Calculated properties

We ran DFT (r2SCAN) on Sb3O4F [No. 7] (NM calculation) and found that its E_form is -1.58 eV per atom. When Ni2Se3 [No. 163] is calculated with G₀W₀@r2SCAN, the inelastic lifetime τ of 2 eV electrons in the G0W0 approximation is 2.3 fs, the inelastic mean free path of electrons at 2 eV from one-shot GW is 0.6 nm, the inelastic mean free path of electrons at 5 eV from one-shot GW is 1.5 nm, the τh at 2 eV (G₀W₀) is 4.7 fs and the hot-hole inelastic mean free path λh at 2 eV from one-shot GW is 0.39 nm.